r2SCAN predicts that Sc5Co4Rh [P4/mmm] has an elastic constant (C11) of 212 GPa, an elastic constant (C12) of 60.0 GPa, an elastic constant (C13) of 55.2 GPa, an elastic constant (C33) of 216 GPa, an elastic constant (C44) of 56.4 GPa and an elastic constant (C66) of 69.2 GPa.
r2SCAN+rVV10 gives AgLaBaTe2S [Cmcm] an elastic constant (C44) of 27.3 GPa, an elastic constant (C55) of 25.1 GPa and an elastic constant (C66) of 32.6 GPa.
r2SCAN predicts that Sn2OBrF [Cmme] has an electron effective mass of 0.35 m_e.
r2SCAN gives Ir9FeZr2 [P4/mmm] a plasma frequency of 4.86 eV, a rms Fermi velocity of 4.47 ×10⁵ m/s, a resistivity times mean free path of 10.4 ×10⁻¹⁶ Ω m², a lowest plasma frequency of 4.22 eV, a highest plasma frequency of 5.15 eV and a resistivity times mean free path along best axis of 9.30 ×10⁻¹⁶ Ω m².
r2SCAN predicts that RbLaCu2F8 [I422] has a magnetic moment of 0.00 μB/atom.
r2SCAN predicts that Ru3Ta2Ca [P4/mmm] has a mean Bader charge (Ca) of 1.24 e, a mean Bader charge (Ta) of 1.34 e and a mean Bader charge (Ru) of -1.30 e.
r2SCAN predicts that GaZn2Ca8 [C2/m] has a magnetic moment of 0.09 μB/atom.
r2SCAN+rVV10 gives GaLaI [P-3m1] a nearest neighbours (Ga–Ga) of 2.58 Å, a nearest neighbours (La–Ga) of 3.09 Å and a nearest neighbours (La–I) of 3.28 Å.
r2SCAN gives YMgZn3 [Cmcm] a mean Bader basin volume (Y) of 16.1 Å³, a mean Bader basin volume (Mg) of 8.0 Å³ and a mean Bader basin volume (Zn) of 24.1 Å³.
r2SCAN predicts that CaTaRh2 [P4/mmm] has an electrons per atom (filled shells, Ta 5d) of 3.8, a band centre from the Fermi level (filled shells, Ta 5d) of -3.61 eV, an electrons per atom (filled shells, Rh 4d) of 8.4 and a band centre from the Fermi level (filled shells, Rh 4d) of -2.98 eV.
r2SCAN+U shifted to the HSE06 gap gives CoCaTeO5 [C2/c] a refractive index at 589 nm (at 9° from c) of 1.91, a refractive index at 589 nm (nearly perpendicular to the bc plane) of 1.95 and a refractive index at 589 nm (along b) of 1.97.
r2SCAN predicts that In3Pd2La3 [P-62m] has a nearest neighbours (La–Pd) of 3.09 Å and a nearest neighbours (Pd–In) of 3.11 Å.
r2SCAN+U+rVV10 gives CrSn2F6 [P-1] an electron mass within layers of 0.81 m_e, an electron density of states mass of 1.2 m_e, an effective density of conduction states at 300 K of 3.2e+19 per cm³, a distance to the next conduction band of its spin of 0.34 eV, a hole mass of 27 m_e and a hole mass within layers of 20 m_e.
r2SCAN gives Ti10Sb7 [P-31m] a wavelength (dip in reflectance) of 400 nm and a reflectance (dip in reflectance) of 39 %.
r2SCAN gives Gd2OSe2 [Pnma] a magnetic moment of 0.00 μB/atom.
r2SCAN+U gives Co2CuLi2O6 [C2/m] a nearest neighbours (Cu–O) of 1.85 Å, a nearest neighbours (Co–O) of 1.87 Å and a nearest neighbours (Li–O) of 2.07 Å.
r2SCAN gives Ba3V2O18P4 [P-1] a formation energy of -2.81 eV/atom.
r2SCAN+U gives K2AgNiCl6 [I4/m] a site moments (Ag) of -0.31 μB and a site moments (Ni) of 1.58 μB.
r2SCAN+U predicts that PaMnSi2O8 [I-4m2] has a magnetic moment of 0.33 μB/atom.
r2SCAN gives Pt5TiMg4 [P4/mmm] a formation energy of -0.93 eV/atom.
r2SCAN+rVV10 predicts that V2PaLi3Te6 [C2/m] has a formation energy of -0.94 eV/atom.
r2SCAN+rVV10 predicts that RhLa2As2 [P63/mmc] has a permittivity at 633 nm (ε1) of 4.2 and a permittivity at 633 nm (ε2) of 10.
r2SCAN+U gives Cr2YSrO8 [F222] a mean Bader charge (Sr) of 1.66 e, a mean Bader charge (Y) of 2.33 e, a mean Bader charge (Cr) of 2.16 e and a mean Bader charge (O) of -1.04 e.
r2SCAN gives cadmium oxide (CdO) [Pm-3n] a mean Bader basin volume (Cd) of 20.1 Å³ and a mean Bader basin volume (O) of 16.9 Å³.